Calculated properties

Compound & Space group & Method & Surface energy [J/m²] \\
\hline
(310)-oriented MgMoO$_3$ surface & C2/m, no. 12 & r²SCAN & 0.35 \\
(0001)-oriented Y$_2$Mo$_4$Al$_3$B$_6$ surface & R-3m, no. 166 & r2SCAN+rVV10 & 2.31 \\